Calculated properties

Ca2Al2Ga2SnGe (space group Cmm2), superlattice, 2/2 stacking | vdW-DF2 | formation energy -0.2 eV/atom
Nb2CrRh (space group P4/mmm) | r2SCAN | formation energy -0.2 eV/atom